IrO$_2$(110)/1L-MoS$_2$ junction by r²SCAN+rVV10 with HSE06 band edges (remark: this method failed a lab check: a barrier's change between two contacts, against spectra) → n-SBH 1.08 eV, p-SBH 0.997 eV
Ru on Ga2AsSb(110) by r²SCAN with HSE06 band edges (remark: this method failed a lab check: a barrier's change between two contacts on one III–V crystal; this method failed a lab check: a barrier's change between two nitrides or other such compounds on Si or Ge) → n-SBH -0.0449 eV, p-SBH 0.457 eV
YZn(110) [Pm$\bar{3}$m] on SrS(100) [Fm$\bar{3}$m], coincidence cell 2 by r²SCAN+rVV10 with HSE06 band edges (remark: this method failed a lab check: a barrier's change between two metals on one substrate) → n-SBH 0.290 eV, p-SBH 3.13 eV
P6422 TaSi2(0001) on Fm-3m CaS(100) by r²SCAN+rVV10 with HSE06 band edges (remark: this method failed a lab check: a barrier's change between two metals on one substrate) → n-SBH 0.989 eV, p-SBH 2.41 eV
Mo(110) [Im$\bar{3}$m] on ZrSiO$_4$(110) [I4$_1$/amd] by r²SCAN+rVV10 with HSE06 band edges (remark: this method failed a lab check: a barrier's change between two metals on one substrate) → n-SBH 1.82 eV, p-SBH 4.67 eV
TaS$_2$/1L-BiOBr junction by r²SCAN+rVV10 with HSE06 band edges (remark: this method failed a lab check: a barrier's change between two contacts, against spectra) → n-SBH 1.23 eV, p-SBH 1.88 eV
LaZn$_5$(11$\bar{2}$1) [P6/mmm] on BAs(110) [F$\bar{4}$3m] by r²SCAN+rVV10 with HSE06 band edges (remark: this method failed a lab check: a barrier's change between two metals on one substrate) → n-SBH 1.48 eV, p-SBH 0.269 eV
Ni(111) [Fm$\bar{3}$m] on Al$_2$O$_3$(0001) [R$\bar{3}$c] by r²SCAN+rVV10 with HSE06 band edges (remark: this method failed a lab check: a barrier's change between two metals on one substrate) → n-SBH 5.42 eV, p-SBH 2.77 eV [lab value: Ni on Al2O3 (amorphous): Schottky barrier for electrons 3.5 eV (ALD film on (100) Si, not crystallized, internal photoemission)]
Ru(10$\bar{1}$1) [P6$_3$/mmc] on C(110) [Fd$\bar{3}$m], coincidence cell 2 by r²SCAN+rVV10 with HSE06 band edges (remark: this method failed a lab check: a barrier's change between two metals on one substrate) → n-SBH 4.27 eV, p-SBH 1.03 eV
P63/mmc Tl(10-11) on R-3m CdCl2(0001) by r²SCAN+rVV10 with HSE06 band edges (remark: this method failed a lab check: a barrier's change between two metals on one substrate) → n-SBH 0.157 eV, p-SBH 4.70 eV
MoC(10$\bar{1}$0) [P$\bar{6}$m2] on BaSnO$_3$(100) [Pm$\bar{3}$m] by r²SCAN+rVV10 with HSE06 band edges (remark: this method failed a lab check: a barrier's change between two metals on one substrate) → n-SBH -0.121 eV, p-SBH 2.71 eV
Zr deposited on SiGe(110) by r²SCAN with HSE06 band edges → n-SBH 0.667 eV, p-SBH 0.367 eV
MoB(001) [I4$_1$/amd] on MgF$_2$(100) [P4$_2$/mnm] by r²SCAN+rVV10 with HSE06 band edges (remark: this method failed a lab check: a barrier's change between two metals on one substrate) → n-SBH 2.93 eV, p-SBH 6.71 eV
Au(001) on YOF(0001) (rhombohedral oxyfluoride structure) by r²SCAN+rVV10 with HSE06 band edges → n-SBH 3.99 eV
TiAl(001) [P4/mmm] on ZnO(10$\bar{1}$0) [P6$_3$mc] by r²SCAN+rVV10 with HSE06 band edges (remark: this method failed a lab check: a barrier's change between two metals on one substrate) → n-SBH -0.192 eV, p-SBH 2.71 eV
In(101) [I4/mmm] on BP(111)A [F$\bar{4}$3m], coincidence cell 3 by r²SCAN+rVV10 with HSE06 band edges (remark: this method failed a lab check: a barrier's change between two metals on one substrate) → n-SBH 1.55 eV, p-SBH 0.402 eV